At the RPBE on r2SCAN geometries level, Cu on Rh's site at the intrinsic stacking fault on (111) in Rh in Fm-3m (remark: not checked against measurements) shows a segregation energy at the site closest to the fault plane (negative = bound) of -0.121 eV.

At the optB88-vdW//rev-vdW-DF2 level, surface decomposition of CHCHCH* to CHCHC* + H* on the Si termination of tetragonal-phase WSi2(112) (remark: not checked against measurements) shows a surface reaction energy ΔE, each adsorbate in its own cell of -0.57 eV.

At the transition-state theory on optB88-vdW//r2SCAN+rVV10 level, the reaction Hf(NMe2)4 → C8H23HfN4* + H* (by C-H scission; Hf(NMe2)4 = tetrakis(dimethylamido)hafnium) at a full inhibitor layer of methanethiol (bound by MeSH → CH3S* + ½ H2; 6.3 per nm²) on bare Ru(0001) (1.57 nm² cell, gas at 10 Pa) (remark: not checked against measurements; assumes that the H is carried off; with estimated vibrations) shows a log10 of the net rate per site in s⁻¹ at 150 °C, ignoring competing reactions of -20.1, a log10 of the net rate per site in s⁻¹ at 250 °C, ignoring competing reactions of -17.6 and a log10 of the net rate per site in s⁻¹ at 350 °C, ignoring competing reactions of -15.8.

According to ωB97X-D3(BJ), gaseous Rh(PF3)4⁺ (singlet, cation of: tetrakis(trifluorophosphine)rhodium) has a Rh–P interatomic distance (central atom to ligand) of 2.254 Å, a minimum P-Rh-P angle of 90 ° and a maximum P-Rh-P angle of 174 °.

According to r2SCAN, an O vacancy in a stack of monoclinic HfO2(010) between TiN(001) electrodes (2.0 Å from the electrode's outer plane at interface 1, at a site bonded to 3 Hf + 1 Ti, 9.4×10¹³ per cm²) (remark: one site in one model) has a Bader electrons gained by the electrode from the defect of 0.25 and a distance between the closest Hf and Ti atoms across the vacancy of 3.10 Å.

According to HSE06 ΔSCF on r2SCAN geometries, an oxygen vacancy defect (VO) in alpha-alumina (charge -2, atom: Al with 3 O at 1.97 to 2.16 Å and 2 Al at 2.48 Å, 1.1 Å from the defect) (remark: such values missed their lab check, which had only other elements) has an Al 2p core-level binding energy shift from the defect-free crystal of -3.02 eV.

According to harmonic transition-state theory on optB88-vdW//rev-vdW-DF2, MoO2Br2* + H* -> MoO2Br* + HBr* on Mo (110) (remark: the same calculation in rev-vdW-DF2 missed its lab check on barriers; only an estimate, as no saddle converged) has a base-10 logarithm of the per-site forward rate constant in s⁻¹ at 200 °C and unit coverages of -10.7, a base-10 logarithm of the per-site forward rate constant in s⁻¹ at 300 °C and unit coverages of -6.3 and a base-10 logarithm of the per-site forward rate constant in s⁻¹ at 400 °C and unit coverages of -3.2.

According to r2SCAN+rVV10, the band of the bend of OH bonded to Ga and In (the 3rd highest in wavenumber of 3 such; 2 modes per cell) on InGaZnO4 (amorphous, surface OH: 6.9 nm⁻²) (supercell cross-section 1.2 nm²) (remark: such values missed their lab check in r2SCAN+rVV10; one small patch, and a learned potential made the glass) has a harmonic frequency ω of the band's lowest-frequency mode of 804 cm-1 and a highest harmonic frequency in the band of 815 cm-1.

According to DD-r2SCAN, interstitial N next to interstitial N in diamond cubic Si in Fd-3m (in its lowest form at each charge) has a relaxation volume ΔV_rel of the 0 charge state of 13.4 Å³, a minimum dE_f/dε over defect orientations for biaxial tensile strain in the (001) plane, charge state 0 of -207 meV/%, a biaxial strain coefficient of the defect formation energy ((001) plane, tensile positive), highest value over all orientations, charge state 0 of 100 meV/%, a lowest slope of formation energy vs. tensile strain among defect orientations, uniaxial stress along [110], charge 0 of -158 meV/% and a strain derivative of the defect formation energy for uniaxial stress along [110] (tensile strain positive), charge state 0, maximum over defect orientations of 84 meV/%.

At the ωB97M-V//ωB97X-D3(BJ) level, the gas-phase DEA reaction OsF3 + e⁻ → OsF2⁻ + F (remark: not checked against measurements) shows a minimum energy thermochemically required for the reaction at 0 K of 1.39 eV.

At the LDA on r2SCAN+rVV10 geometries level, an unsupported (100) nanosheet comprising 6 cationic layers of orthorhombic Pca21-Hf0.5Zr0.5O2 (P ∥ c, alternating Hf/Zr planes, 1 HF(ads)/26 Å² on each face) (remark: not checked against measurements; sensitive to the arrangement of H) shows a vacuum level of the positively polarized surface relative to the negatively polarized surface of -0.19 eV.

At the r2SCAN+rVV10 level, an N atom (bonded to 2 H and N, and to Ru of the surface; one of 2 alike) of intact adsorbed N2H4 on clean RuAl(110) (surface coverage 1.00 nm⁻²) shows an internuclear distance of the nitrogen-hydrogen bond of 1.02 Å, a N–N bond length of 1.48 Å, a N(adsorbate)-Ru(surface) bond distance of 2.21 Å and a height relative to the topmost heavy atom of the surface before adsorption of 2.2 Å.

At the PBEsol ΔSCF on r2SCAN+rVV10 geometries level, an F atom (bonded to Si of the surface) of reacted NF3 (split into N (on Si and Ti), F (on Si) and 2 × F (on Ti)) on bare (001) surface of C54-TiSi2 (surface coverage 0.64 nm⁻²) (remark: its lab check passed, but had no case like this; the thin slab distorts; the surface is metastable, as it has a lower form; other products may be lower) shows a F 1s core-level binding energy relative to EF (calibrated against one experimental peak) of 685.43 eV.

At the scalar-relativistic r2SCAN level, an isolated pair of neutral N and Cr atoms (lowest electronic state found, relative to the separate atoms) (remark: not checked against measurements) shows an interatomic potential at 0.35 Å of 1000.5 eV, an interatomic potential at 0.4 Å of 721.4 eV, an interatomic potential at 0.45 Å of 528.4 eV, an interatomic potential at 0.5 Å of 386.2 eV, an interatomic potential at 0.6 Å of 205.3 eV and an interatomic potential at 0.7 Å of 108.9 eV.

According to r2SCAN + defect scattering theory, substitutional B (B_Ag) in the off-centre configuration in silver in Fm-3m, cubic has a residual resistivity per atomic percent in the dilute limit of 6.39 μΩ cm per at.%.

According to LAK, zirconium aluminum carbide (Zr2Al4C5) in R-3m, rhombohedral (relaxed using the r2SCAN functional) has a mean Fermi velocity vF of 4.18 ×10⁵ m/s.